Simulation summary

Q: What does r2SCAN give for an In atom (bonded to 4 O; 3.68 Å from the defect) at an O vacancy (charge 0; the missing O was bonded to 2 In and 2 Zn; nearest metals Zn at 1.4 Å, Zn at 1.5 Å, In at 2.4 Å, In at 2.6 Å and Zn at 3.6 Å) in amorphous In-Ga-Zn oxide (In:Ga:Zn = 3:1:1) (remark: not checked against measurements; a learned potential made the glass; with the core hole its sign may differ)?
A: The In 1s BE shift (initial state only) vs. mean In BE of the defect-free film is 0.00 eV and the initial-state In 1s core-level shift (CLS) from the same atom's binding energy in the pristine structure is -0.04 eV.

Task: estimate the r2SCAN result for an In atom (with a share of the trapped electrons; neighbours O at 2.08, 2.13, 2.27 and 2.44 Å; nearest metal In at 2.90 Å; 1.73 Å from the defect) at an O vacancy (charge 0; the missing O was bonded to 3 In; nearest metals In at 1.7 Å, In at 2.1 Å, In at 2.5 Å, In at 3.1 Å and In at 3.1 Å) in amorphous In-Ga-Zn oxide (In:Ga:Zn = 4:1:1) (remark: not checked against measurements; a learned potential made the glass; it may ionize in a larger cell; with the core hole its sign may differ).
Answer: In 1s BE shift (initial state only) vs. mean In BE of the defect-free film 0.47 eV and initial-state In 1s core-level shift (CLS) from the same atom's binding energy in the pristine structure 0.46 eV

Task: estimate the r2SCAN result for an In atom (with a share of the trapped electrons; neighbours O at 2.14, 2.22, 2.24 and 2.46 Å; nearest metal Zn at 2.69 Å; 2.37 Å from the defect) at an O vacancy (charge 0; the missing O was bonded to 1 In and 3 Zn; nearest metals Zn at 1.7 Å, In at 2.4 Å, Zn at 2.4 Å, Zn at 2.7 Å and Zn at 3.0 Å) in amorphous In-Zn oxide (In:Zn = 1:2) (remark: not checked against measurements; a learned potential made the glass; with the core hole its sign may differ).
Answer: In 1s BE shift (initial state only) vs. mean In BE of the defect-free film 0.51 eV and initial-state In 1s core-level shift (CLS) from the same atom's binding energy in the pristine structure 0.23 eV

Task: estimate the r2SCAN result for an In atom (neighbours O at 2.08, 2.09 and 2.16 Å; H at 1.73 Å; nearest metal In at 3.35 Å; 1.73 Å from the defect) at an O vacancy holding one H (charge +1; as H on metal; the missing O was bonded to 4 In; nearest metals In at 2.0 Å, In at 2.5 Å, In at 2.6 Å, In at 3.4 Å and In at 4.2 Å) in amorphous In-Ga-Zn-O (In:Ga:Zn = 10:1:1) (remark: not checked against measurements; a learned potential made the glass; without the cell's charged background, about 0.2 eV higher per unit of positive charge; with the core hole its sign may differ).
Answer: In 1s BE shift (initial state only) vs. mean In BE of the defect-free film 0.54 eV and initial-state In 1s core-level shift (CLS) from the same atom's binding energy in the pristine structure -0.21 eV

Q: What does r2SCAN give for an In atom (bonded to 6 O; 3.61 Å from the defect) at an O vacancy holding one H (charge +1; as H on metal; the missing O was bonded to 3 In and 1 Zn; nearest metals In at 2.1 Å, Zn at 2.4 Å, In at 2.6 Å, In at 2.7 Å and In at 3.0 Å) in amorphous In-Zn-O with In:Zn = 2:1 (remark: not checked against measurements; a learned potential made the glass; includes a lasting rearrangement of the glass; without the cell's charged background, about 0.2 eV higher per unit of positive charge; with the core hole its sign may differ)?
A: The In 1s BE shift (initial state only) vs. mean In BE of the defect-free film is -0.07 eV and the initial-state In 1s core-level shift (CLS) from the same atom's binding energy in the pristine structure is 0.28 eV.

Task: estimate the r2SCAN result for an In atom (with a share of the trapped electrons; neighbours O at 2.14, 2.20, 2.20, 2.28 and 2.30 Å; nearest metal In at 3.14 Å; 2.22 Å from the defect) at an O vacancy (charge 0; the missing O was bonded to 4 In; nearest metals In at 2.0 Å, In at 2.2 Å, In at 2.5 Å, In at 2.5 Å and In at 3.4 Å) in amorphous In2O3 (remark: not checked against measurements; a learned potential made the glass; it may ionize in a larger cell; with the core hole its sign may differ).
Answer: In 1s BE shift (initial state only) vs. mean In BE of the defect-free film 0.22 eV and initial-state In 1s core-level shift (CLS) from the same atom's binding energy in the pristine structure 0.12 eV

Q: What does r2SCAN give for an In atom (bonded to 5 O; 2.87 Å from the defect) at an O vacancy holding two H (charge 0; as two H on metals; the missing O was bonded to 2 In, 1 Ga and 1 Zn; nearest metals Zn at 2.1 Å, Ga at 2.1 Å, In at 2.2 Å, In at 2.3 Å and In at 3.4 Å) in amorphous In-Ga-Zn-O (In:Ga:Zn = 5:1:3) (remark: not checked against measurements; a learned potential made the glass; with the core hole its sign may differ)?
A: The In 1s BE shift (initial state only) vs. mean In BE of the defect-free film is -0.17 eV and the initial-state In 1s core-level shift (CLS) from the same atom's binding energy in the pristine structure is -0.11 eV.

Task: estimate the r2SCAN result for an In atom (bonded to 5 O; 3.83 Å from the defect) at an O vacancy (charge +2; the missing O was bonded to 3 In and 1 Ga; nearest metals Ga at 2.0 Å, In at 2.3 Å, In at 2.7 Å, In at 2.8 Å and In at 3.1 Å) in amorphous In-Ga oxide (In:Ga = 3:1) (remark: not checked against measurements; a learned potential made the glass; without the cell's charged background, about 0.2 eV higher per unit of positive charge; with the core hole its sign may differ).
Answer: In 1s BE shift (initial state only) vs. mean In BE of the defect-free film 0.66 eV and initial-state In 1s core-level shift (CLS) from the same atom's binding energy in the pristine structure 0.27 eV

Task: estimate the r2SCAN result for an In atom (with a share of the trapped electrons; neighbours O at 2.08, 2.11, 2.45 and 2.55 Å; nearest metal Zn at 2.55 Å; 1.84 Å from the defect) at an O vacancy (charge 0; the missing O was bonded to 1 In and 2 Zn; nearest metals Zn at 1.7 Å, In at 1.8 Å, Zn at 2.3 Å, Zn at 3.4 Å and Zn at 3.5 Å) in amorphous In-Zn oxide (In:Zn = 1:1) (remark: not checked against measurements; a learned potential made the glass; the structure isn't a minimum in HSE06; with the core hole its sign may differ).
Answer: In 1s BE shift (initial state only) vs. mean In BE of the defect-free film -0.13 eV and initial-state In 1s core-level shift (CLS) from the same atom's binding energy in the pristine structure -0.02 eV

Q: What does r2SCAN give for an In atom (bonded to 6 O; 2.89 Å from the defect) at interstitial H (charge -1; as a hydroxyl; nearest metals Ga at 2.4 Å, In at 2.5 Å, In at 2.7 Å, In at 2.9 Å and In at 3.0 Å) in amorphous In-Ga oxide (In:Ga = 2:1) (remark: not checked against measurements; a learned potential made the glass; the structure isn't a minimum in HSE06; it may ionize in a larger cell; metals trap two of the electrons, and in HSE06 such forms are almost never as stable as charge +1; without the cell's charged background, about 0.2 eV higher per unit of positive charge; with the core hole its sign may differ)?
A: The In 1s BE shift (initial state only) vs. mean In BE of the defect-free film is 0.03 eV and the initial-state In 1s core-level shift (CLS) from the same atom's binding energy in the pristine structure is 0.40 eV.

Q: What does r2SCAN give for an In atom (bonded to 6 O; 3.70 Å from the defect) at an O vacancy (charge 0; the missing O was bonded to 1 In, 1 Ga and 1 Zn; nearest metals In at 1.8 Å, Ga at 2.5 Å, Zn at 2.6 Å, Zn at 2.7 Å and In at 3.3 Å) in amorphous In-Ga-Zn-O (In:Ga:Zn = 3:2:1) (remark: not checked against measurements; a learned potential made the glass; it may ionize in a larger cell; with the core hole its sign may differ)?
A: The In 1s BE shift (initial state only) vs. mean In BE of the defect-free film is -0.32 eV and the initial-state In 1s core-level shift (CLS) from the same atom's binding energy in the pristine structure is 0.07 eV.

Task: estimate the r2SCAN result for an In atom (bonded to 5 O; 3.87 Å from the defect) at an O vacancy (charge 0; the missing O was bonded to 3 Ga; nearest metals Ga at 1.4 Å, Ga at 1.7 Å, Ga at 2.4 Å, Ga at 3.5 Å and In at 3.6 Å) in amorphous In-Ga-Zn oxide (In:Ga:Zn = 1:4:1) (remark: not checked against measurements; a learned potential made the glass; with the core hole its sign may differ).
Answer: In 1s BE shift (initial state only) vs. mean In BE of the defect-free film -0.41 eV and initial-state In 1s core-level shift (CLS) from the same atom's binding energy in the pristine structure 0.04 eV

Q: What does r2SCAN give for an In atom (bonded to 5 O; 2.79 Å from the defect) at an O vacancy with one H 2.3 Å away (charge -1; as H on metal; the missing O was bonded to 1 In and 2 Ga; the metals nearest to the vacant site are Ga at 1.7 Å, In at 1.7 Å, Ga at 2.2 Å, Zn at 3.2 Å and In at 3.2 Å) in amorphous In-Ga-Zn-O (In:Ga:Zn = 2:1:1) (remark: not checked against measurements; a learned potential made the glass; it may ionize in a larger cell; metals trap two of the electrons, and in HSE06 such forms are almost never as stable as charge +1; without the cell's charged background, about 0.2 eV higher per unit of positive charge; with the core hole its sign may differ)?
A: The In 1s BE shift (initial state only) vs. mean In BE of the defect-free film is 0.44 eV and the initial-state In 1s core-level shift (CLS) from the same atom's binding energy in the pristine structure is 0.13 eV.

Q: What does r2SCAN give for an In atom (bonded to 6 O; 2.44 Å from the defect) at an O vacancy holding one H (charge +1; as H on metal; the missing O was bonded to 4 In; nearest metals In at 2.0 Å, In at 2.4 Å, In at 2.4 Å, In at 2.9 Å and In at 3.4 Å) in amorphous In-Zn-O with In:Zn = 5:1 (remark: not checked against measurements; a learned potential made the glass; without the cell's charged background, about 0.2 eV higher per unit of positive charge; with the core hole its sign may differ)?
A: The In 1s BE shift (initial state only) vs. mean In BE of the defect-free film is 0.17 eV and the initial-state In 1s core-level shift (CLS) from the same atom's binding energy in the pristine structure is 0.10 eV.

Q: What does r2SCAN give for an In atom (neighbours O at 2.15, 2.18, 2.19, 2.20, 2.22 and 2.41 Å; nearest metal In at 3.09 Å) in amorphous In-Ga-Zn oxide (In:Ga:Zn = 2:1:2) (defect-free, quenched sample 7) (remark: not checked against measurements; a learned potential made the glass)?
A: The In 1s BE shift (initial state only) vs. mean In BE of the defect-free film is 0.35 eV.

Q: What does r2SCAN give for an In atom (bonded to 6 O; to 5 O without the defect; 3.69 Å from the defect) at an O vacancy with one H 3.2 Å away (charge -1; as H on metal; the missing O was bonded to 1 In, 1 Ga and 1 Zn; the metals nearest to the vacant site are In at 1.7 Å, In at 2.0 Å, In at 2.3 Å, Zn at 2.3 Å and Zn at 3.7 Å) in amorphous In-Ga-Zn oxide (In:Ga:Zn = 5:1:6) (remark: not checked against measurements; a learned potential made the glass; the structure isn't a minimum in HSE06; metals trap two of the electrons, and in HSE06 such forms are almost never as stable as charge +1; without the cell's charged background, about 0.2 eV higher per unit of positive charge; with the core hole its sign may differ)?
A: The In 1s BE shift (initial state only) vs. mean In BE of the defect-free film is -0.31 eV and the initial-state In 1s core-level shift (CLS) from the same atom's binding energy in the pristine structure is -0.35 eV.